First-principles data

NiSi [Pnma, no. 62], interstitial beryllium diffusion, c > a > b
functional: PBEsol on r2SCAN geometries
remark: not checked against measurements
migration barrier Em (∥ [010]): 1.63 eV
Em in the (100) plane: 1.93 eV
barrier to long-range 3D migration: 1.93 eV
solution energy at the highest saddle point, relative to bulk Be: 2.62 eV

a regular As-As bond near the interface of Al2O3 on As-terminated GaAs(001), 1.5 Å into the GaAs from interface 2, the lower As-terminated (001) face of GaAs against Al2O3, total charge 0, reaction: among the atoms of As-As + H2, a step that breaks As-As, As-H, As-H, O-Al and Al-H and forms As-H, As-H and As-H
functional: RPBE + transition-state theory with a kT/h prefactor
remark: one path at one site in one model; a more direct path may be much lower; more than one step, with one saddle converged; r2SCAN's zero-point terms may not suit the hybrids; not checked against measurements
order of magnitude, log10(k/s⁻¹), of the forward rate with zero-point vibrational energy correction at 125 °C: 2.7
order of magnitude, log10(k/s⁻¹), of the forward rate with zero-point vibrational energy correction at 400 °C: 7.1
log10 of the reverse-reaction rate per second with zero-point vibrational energy correction, 125 °C: -0.5
log10 of the reverse-reaction rate per second with zero-point vibrational energy correction, 400 °C: 5.2

amorphous phase of In-Ga-Zn-O with 2:1:2 cation stoichiometry, Zn atom (bonded to 4 O; 3.80 Å from the defect) at interstitial H (charge -1; as H on metal; nearest metals Zn at 1.6 Å, In at 1.9 Å, Ga at 3.4 Å, Zn at 3.5 Å and Zn at 3.5 Å)
functional: r²SCAN
remark: such values missed their lab check; a learned potential made the glass; usually not the lowest form at this charge
QCC C_Q for Zn-67: 18.3 MHz
EFG tensor asymmetry: 0.51

a regular Si-Si bond near the interface of SiO2 on Si0.75Ge0.25(001) strained to Si, 1.6 Å into the Si0.75Ge0.25 from interface 1, total charge 0, reaction: Si-Si + H2S → Si-SH + H-Si
functional: RPBE + transition-state theory with a kT/h prefactor
remark: one path at one site in one model; an end point may not be fully relaxed; more than one step, with one saddle converged; the reactants have a lower arrangement; not checked against measurements
order of magnitude, log10(k/s⁻¹), of the forward rate with zero-point vibrational energy correction at 125 °C: -12.0
order of magnitude, log10(k/s⁻¹), of the forward rate with zero-point vibrational energy correction at 400 °C: -1.6

c-BP, H_P defect, net charge +2, off-centre H in the optimised geometry
functional: GGA-PBEsol
remark: from a small supercell, whose images affect the defect strongly
smallest eigenvalue of the on-site force-constant matrix of H: 2.0 eV/Å²
on-site force constant of H along the intermediate principal axis: 2.0 eV/Å²
maximum principal value of the onsite force-constant tensor Φii of the hydrogen atom: 14.1 eV/Å²

fluorine-passivated Si(100)-2×1 surface with a single F on every dimer atom, Zr atom (bonded to 4 Cl, and to 2 F of the surface) of intact adsorbed ZrCl4, 0.85 nm⁻² coverage
functional: r2SCAN ΔSCF on r2SCAN+rVV10 geometries
remark: not checked against measurements; at best metastable, as a reacted form is lower; less sure, as electrons probably drifted into a level that the hole pulls down; less sure for a transition metal in a compound
Zr 3d5/2 binding energy shift relative to Zr bonded to 4 Cl in gas-phase ZrCl4: -0.98 eV
final-state effect on the Zr 3d5/2 core-electron binding energy shift from Zr bonded to 4 Cl in gaseous ZrCl4: -1.42 eV

water-solvated AlCl2(H2O)-NHAl(OH)2(H2O), reactant state, dash marks the bond to be attacked
functional: B3LYP-D4/C-PCM
Al–N_LG distance (LG: leaving group): 1.907 angstrom

α-quartz SiO2 [P3221], vacancy of Si next to interstitial H, net spin 1 μB at charge 0 and 0 μB at charge -1, in a metastable form at charge 0 and -1
functional: r²SCAN
remark: such values missed their lab check
relaxation energy in charge state 0, from the equilibrium geometry of charge state -1: 1.19 eV
Huang–Rhys factor in charge state 0, starting from the geometry of charge state -1: 32
effective phonon frequency ħΩ for charge state 0 in the 0/-1 configuration coordinate diagram: 30 meV
relaxation energy in charge state -1, from the equilibrium geometry of charge state 0: 1.42 eV
Huang–Rhys factor in charge state -1, starting from the geometry of charge state 0: 36
effective phonon frequency ħΩ for charge state -1 in the 0/-1 configuration coordinate diagram: 33 meV

AlN(0001), with three F for every four top Al atoms, surface F atom (bonded to Al; 0.1 Å below the adsorbate-free surface's top heavy atom; F-Al 1.67 Å; one of 3 alike) beside intact adsorbed SiMe3Cl, coverage 1.00 per nm²
functional: r2SCAN ΔSCF on r2SCAN+rVV10 geometries
remark: its lab check passed, but had no case like this; the slab has an unscreened polarization field; the slab's own field lowers the top's lines by roughly 0.55 eV against the substrate's; at best metastable, as a reacted form is lower; a bond of the surface opens
F 1s binding energy (referenced to the vacuum level of the adsorbate-free surface, calibrated to one measured line): 690.46 eV

surface obtained by adding 21.8 F atoms per nm² to bare Al(111), recoil ejection of F from the surface, primary knock-on atom F in the topmost position, 2 F–Al bonds to the slab, directed along the normal toward vacuum, 0.83 nm² cell, 0 K
functional: r²SCAN
mean fluorine-aluminum bond length to the surface before the kick: 1.81 angstrom
net atomic charge from Bader analysis of the F atom about to be kicked: -0.86 e
mean Bader charge on the bonded Al neighbors before the kick: 2.55 e

monoclinic ZrO2, Si_Zr–Ti_Zr center, charge -1, spin 1/2, about C1 symmetry, nucleus: Zr with 7 O at 2.06 to 2.29 Å, 3.34 Å from the atom with the most spin
functional: r2SCAN on HSE06 geometries
remark: hardly checked against measurements for such a metal; the isotropic part lacks core polarization; in a test radical the isotropic part was over 25% off the all-electron value
Zr-91 spin-dipolar hyperfine constant A_dip (A∥ = A_iso + 2A_dip): 0.39 MHz

amorphous In-Zn mixed oxide with a molar In-to-Zn ratio of 2:1, O atom (bonded to 2 In and 1 Zn; 2.83 Å from the defect) at an O vacancy (charge 0; the missing O was bonded to 3 In and 1 Zn; nearest metals In at 1.2 Å, In at 2.2 Å, In at 2.4 Å, Zn at 2.6 Å and In at 3.6 Å)
functional: r²SCAN
remark: such values missed their lab check; a learned potential made the glass; it may ionize in a larger cell
¹⁷O C_Q: 4.05 MHz
EFG tensor asymmetry: 0.25

amorphous Ga-Zn mixed oxide with a molar Ga-to-Zn ratio of 5:1, Ga atom (neighbours O at 1.83, 1.94, 1.94, 1.95 and 2.07 Å; nearest metal Ga at 3.16 Å; 5.96 Å from the defect) at an O vacancy holding one H (charge 0; as H on metal; the missing O was bonded to 3 Ga; nearest metals Ga at 1.5 Å, Ga at 2.9 Å, Ga at 3.1 Å, Ga at 3.2 Å and Ga at 3.3 Å)
functional: r²SCAN
remark: a learned potential made the glass; this form is never the stable one in HSE06
s-projected atomic spin population (PAW sphere): 0.004 electrons
p component of the local spin magnetization in the PAW sphere: 0.004 electrons
local d spin magnetization in the PAW sphere: 0.002 electrons

MgZnSe2 [P-4m2, no. 115], Mo_Mg defect, atomically ordered alloy
functional: r2SCAN+rVV10 with HSE06 band edges
remark: such peaks were too low in GaN
PL band maximum ħω_max for radiative capture of a CBM electron in charge state +2: 1.32 eV

amorphous-phase WO3, reaction W-O + NH3 → W-NH2 + H-O of one molecule with one W-O bond, at one 1.7 Å bond picked as typical, with the attacked W bonded to 5 O, and the leaving O to 1 W, with the molecule beside it, before it reacts
functional: r2SCAN+rVV10
remark: a learned potential made the glass; its cells are open ones, with large voids
distance between the attacked W and the leaving O: 1.70 angstrom
internuclear distance r between the attacked tungsten and the nitrogen of the attacking molecule: 2.27 angstrom
d(N_molecule–H_transferred): 1.02 angstrom
O···H distance (leaving atom to transferred atom): 2.62 angstrom

IrSi [Pnma, no. 62], vacancy-mediated migration of zinc, at a Si lattice site with a paired Si vacancy, cell axes ordered b < a < c, rich limits bounded by the pure elements or by spontaneously forming vacancies, no competing compounds included
functional: RPBE on r2SCAN geometries
remark: the same calculation in r2SCAN missed its lab check; diffusion in real samples may be far faster
Q with thermal equilibrium vacancies (Ir-rich limit): 2.62 eV
Q with thermal equilibrium vacancies (Si-rich limit): 3.94 eV

monoclinic polymorph of ZrO2 (P21/c) with 12.5% overall cation-site Ce occupancy built up by filling adjacent cation layers in turn parallel to the bc plane of the polar phase, Zr28Ce4O64 periodic cell, no epitaxial constraint, relaxed lattice
functional: HSE
remark: not checked against measurements
average high-frequency dielectric constant ε∞: 4.62

bare rutile SnO2(110), ordered monolayer of the amine C4H11N (R-NH2 → RNH2*, R = butyl), 2.33 molecules per nm², 1 per cell
functional: BEEF-vdW on rev-vdW-DF2 geometries
remark: this kind of calculation missed its lab check; sensitive to the slab's thickness; such changes were mostly too negative
Φ_coated − Φ_uncoated (step in E_vac at zero band bending): -2.02 eV

the aqueous conversion of [NbO(C10H13N2O8)(H2O)] (distorted pentagonal bipyramidal, singlet, ligand bound by 2 amine N and 3 carboxyl O, protonated at carboxyl O) to [Nb(C10H12N2O8)(OH)] (pentagonal bipyramidal, singlet, ligand bound by 2 amine N and 4 carboxyl O), balanced by liquid water; ligand, in any protonation state: ethylenediaminetetraacetate
functional: LC-ωPBE-D3(BJ)/SMD//B3LYP-D4 with no outer waters
remark: not checked against measurements
standard-state Gibbs free energy change (25 °C): -13.5 kJ mol⁻¹

cleavage of SiCl4* into SiCl3* + Cl* on a NiSi2(111) slab terminated by Si and pre-covered by 3.5 CH3 per nm², in-plane cell area 1.15 nm²
functional: rev-vdW-DF2
remark: this method missed its lab check on clean surfaces' barriers; the saddle is mainly another motion than the bond's breaking
energy barrier for the surface reaction from the adsorbed initial state: 0.89 eV
activation energy of the reverse reaction from the separately adsorbed products: 1.75 eV
transition-state energy referenced to the vapor-phase reactant: 0.45 eV
ΔETS relative to the clean surface (gas-phase reference for both): 0.24 eV

4H-SiC, Cl_C–Ti_Si center, 4H polytype, charge +2, spin 1/2, on the quasi-cubic site of C and the quasi-cubic site of Si, about Cs symmetry, nucleus: Si with 4 C at 1.82 to 1.91 Å, 3.23 Å from the atom with the most spin, mean of 2 alike
functional: DD-PBE0 on HSE06 geometries
remark: the isotropic part lacks core polarization
isotropic part of the ²⁹Si hyperfine tensor: -10.7 MHz
²⁹Si anisotropic HFCC A_aniso (A∥ = A_iso + 2A_aniso): -0.88 MHz

(111)-oriented CoSi2 with a bare surface ending in the atomic planes Si, Co, Si, W atom (in Cl2OW; bonded to O and 2 Cl, and to 3 Si and 3 Co of the surface) of reacted WOCl4 (split into Cl2OW (on Co and Si), Cl (on Si) and Cl (on Co and Si)), 0.91 nm⁻² coverage
functional: r2SCAN ΔSCF on r2SCAN+rVV10 geometries
remark: not checked against measurements; other products may be lower; less sure for a transition metal in a compound
vacuum-referenced W 4f7/2 BE shift (WF of the adsorbate-free surface added) from W coordinated to O and 4 Cl in WOCl4 vapor: -5.66 eV
initial-state part of the W 4f7/2 shift (relative to W bonded to O and 4 Cl in gaseous WOCl4, after adding the adsorbate-free surface's work function): -2.34 eV
final-state (screening) part of the W 4f7/2 shift (relative to W bonded to O and 4 Cl in gaseous WOCl4, after adding the adsorbate-free surface's work function): -3.32 eV

gaseous RuF2(NH2), name: amidodifluororuthenium
functional: G0W0@ωB97X-D3(BJ)//ωB97X-D3(BJ)
remark: not checked against measurements; a ground state's spin is unsure
EB of occupied level 7 (numbered from the HOMO, degenerate levels grouped): 13.8 eV
EB of occupied level 8 (numbered from the HOMO, degenerate levels grouped): 14.2 eV
EB of occupied level 9 (numbered from the HOMO, degenerate levels grouped): 14.6 eV
EB of occupied level 10 (numbered from the HOMO, degenerate levels grouped): 15.3 eV
EB of occupied level 11 (numbered from the HOMO, degenerate levels grouped): 15.5 eV
EB of occupied level 12 (numbered from the HOMO, degenerate levels grouped): 16.0 eV

clean Ta(110), Si atom (in C6H14NSi; bonded to N, and to 4 Ta of the surface) of reacted SiH3(NiPr2) (split into C6H14NSi (on Ta) and 3 × H (on Ta)), 0.81 nm⁻² coverage
functional: RPBE ΔSCF on r2SCAN+rVV10 geometries
remark: its lab check passed, but had no case like this; other products may be lower
Si 2p3/2 core-level binding energy (CLBE, Fermi-level reference, aligned to one measured peak): 98.61 eV